Q: What does r2SCAN meta-GGA give for substitutional Si on the O site (SiO) (3-fold site) in CaCu2O3 (calcium copper oxide) (Pmmn, No. 59) (1 in 24)?
A: The mean distance from the doped site to its 3 nearest neighbours is 1.649 Å and the change in volume per atom is 5.633 %.

Task: estimate the r2SCAN meta-GGA result for Ag substituting for Zn in Sr4Zn2AlSi5 (P-6m2) (1 in 6).
Answer: mean distance from the doped site to its 3 nearest neighbours 2.495 Å and change in volume per atom 0.629 %